ωB97M-V//r2SCAN+rVV10 predicts that the reaction O-[C10H23Si]* + Hf(NMe2)4 → O-Hf(NMe2)3* + [C10H23Si]NMe2 (Hf(NMe2)4 = tetrakis(dimethylamido)hafnium) at a full inhibitor layer of (dimethylamino)dimethyl(octyl)silane (bound by SiMe2(nOct)(NMe2) + H* → SiC10H23* + C2H7N; 2.8 per nm²), less one molecule per cell, on amorphous SiO2 with 4.1 OH per 100 Å² of surface (A = 1.45 nm² per cell) (remark: not checked against measurements; a higher saddle may lie on the way; an unconfirmed saddle; one patch of a glass that a learned potential made; the reference layer relaxed to a lower form; the slab has a lower form) has a transition-state level, with the zero of energy at the separated reactants of 1.43 eV and a surface reaction barrier starting from the adsorbed state of 2.42 eV.

r2SCAN+rVV10 predicts that the reaction [C2H3O2]* + MoO2(acac)2 → acac* + [C2H3O2]MoO2(acac)* (MoO2(acac)2 = bis(acetylacetonato)dioxomolybdenum) at a full inhibitor layer of acetic acid (bound by AcOH → C2H3O2* + ½ H2; 7.4 per nm²) on bare W(110) slab (A = 1.48 nm² per cell) (remark: not checked against measurements; a surface atom is drawn up, over an unknown barrier; from a constrained structure, not a true saddle) has a transition-state level, with the zero of energy at the separated reactants of 6.21 eV and a surface reaction barrier starting from the adsorbed state of 7.03 eV.

rev-vdW-DF2//r2SCAN+rVV10 predicts that the reaction [C4H9S]* + Ru(EtCp)2 → EtCp* + [C4H9S]Ru(EtCp) (Ru(EtCp)2 = bis(ethylcyclopentadienyl)ruthenium) at a full inhibitor layer of butanethiol (bound by BuSH → C4H9S* + ½ H2; 5.9 per nm²) on bare Cu(100) slab (A = 1.01 nm² per cell) (remark: not checked against measurements; a surface atom is drawn up, over an unknown barrier; an inhibitor lifts off the surface, over an unknown barrier; from a constrained structure, not a true saddle) has a transition-state level, with the zero of energy at the separated reactants of 4.24 eV.

optB88-vdW//r2SCAN+rVV10 predicts that the reaction O-[C6H11]* + Hf(NMe2)4 → O-Hf(NMe2)3* + [C6H11]NMe2 (Hf(NMe2)4 = tetrakis(dimethylamido)hafnium) at a full inhibitor layer of 3-hexyne (bound by hexyne + H* → C6H11*; 3.1 per nm²) on TiN(111) with θ(O) = 1 at the next N sites and θ(H) = 1/3 on top of the O (A = 1.62 nm² per cell) (remark: not checked against measurements; from a constrained structure, not a true saddle; other bonds change too) has a transition-state level, with the zero of energy at the separated reactants of 5.31 eV and a surface reaction barrier starting from the adsorbed state of 6.21 eV.

ωB97M-V//r2SCAN+rVV10 gives the reaction O-H* + HfCl4 → O-HfCl3* + HCl at a full inhibitor layer of methanethiol (bound by MeSH + OH* → CH3S* + H2O; 3.3 per nm²) on amorphous HfO2 with 6.7 OH per 100 Å² of surface (A = 1.19 nm² per cell) (remark: not checked against measurements; one patch of a glass that a learned potential made) a transition-state level, with the zero of energy at the separated reactants of -1.25 eV, a surface reaction barrier starting from the adsorbed state of 0.51 eV, a transition-state energy difference between the inhibited and uninhibited surfaces (inhibited − uninhibited, each at its best site) of 0.36 eV, an energy of the adsorbed products relative to the separated reactants of -1.63 eV and an E(separated products) − E(separated reactants) of -1.26 eV.

rev-vdW-DF2//r2SCAN+rVV10 predicts that the reaction HfCl4 → HfCl3* + Cl* at a full inhibitor layer of (dimethylamino)trimethylsilane (bound by SiMe3(NMe2) → SiC3H9* + C2H6N*; 1.1 per nm²), less one molecule per cell, on Ru(0001) surface covered by a quarter monolayer of oxygen on hcp sites in a (2×2) pattern (A = 1.76 nm² per cell) (remark: not checked against measurements) has a transition-state level, with the zero of energy at the separated reactants of -2.02 eV, a surface reaction barrier starting from the adsorbed state of 0.48 eV, a transition-state energy difference between the inhibited and uninhibited surfaces (inhibited − uninhibited, each at its best site) of -0.12 eV and an energy of the adsorbed products relative to the separated reactants of -2.28 eV.

rev-vdW-DF2//r2SCAN+rVV10 gives the reaction O-[C3H9Si]* + MoCl5 → O-MoCl4* + [C3H9Si]Cl at a full inhibitor layer of (dimethylamino)trimethylsilane (bound by SiMe3(NMe2) + H* → SiC3H9* + C2H7N; 2.8 per nm²) on hydroxylated wurtzite ZnO(0001), with 5.6 bridging OH per nm² (1.44 nm² cell) (remark: not checked against measurements; a surface atom is drawn up, over an unknown barrier; may be too low, as electrons probably enter the slab's coarsely sampled conduction band; other bonds change too; the polar slab has an unscreened field; the top may be a constrained point on the way into the layer) a transition-state level, with the zero of energy at the separated reactants of 1.29 eV.

optB88-vdW//r2SCAN+rVV10 gives the reaction MoCl5 → MoCl4* + Cl* at a full inhibitor layer of octylphosphonic acid (bound by OctPO3H2 → PC8H18O3* + ½ H2; 5.9 per nm²), less one molecule per cell, on bare Mo(110) (1.54 nm² cell) (remark: not checked against measurements; from a constrained structure, not a true saddle; the reference layer relaxed to a lower form; the top may be a constrained point on the way into the layer) a transition-state level, with the zero of energy at the separated reactants of 0.81 eV.